Simulation summary

Pb4 S2 Se1 Te1 (10-10) surface (R-3m, no. 166), film thickness 3.7 Å by HSE12 => EA 3.6 eV
Cd5 Hg1 S3 Se3 (Cm, no. 8), Hg(Cd)^0 (site 2 of 5), supercell of 36 atoms by DFT-HSE06 => mean radial displacement of the defect's first coordination shell (positive outward) 0.014 angstrom, displacement d_max of the most displaced host atom 0.021 angstrom
Mo2 S1 Se2 Te1 (Cm, no. 8), atomically thin sheet, 3-layer-thick film by mTASK (remark: doubtful) => EA 3.1 eV
Au3Cu8 (C2/m) by DFT-PBEsol => DOS within ~0.4 eV of EF 0.302 states/eV per atom